DFT results

Within r²SCAN+U and HSE06, InAlVF6 (P312) is found to have a maximum polar LO phonon wavenumber of 641 1/cm.